{"formula": "tetragonal CdGe2ZnSe4", "sg": "#99", "case": "at 3 GPa", "xc": "TPSS", "electronic density of states near the Fermi level (within about 0.4 eV) [states/eV per atom]": 0.305}